formula; symmetry; method; mean distance from Ru to its 4 nearest neighbours [Å]
Ru₂FeMn₃As₃; Amm2; PBE; 2.449
Ru₃Co₃Lu₂B₄; Cmmm; PBEsol; 2.112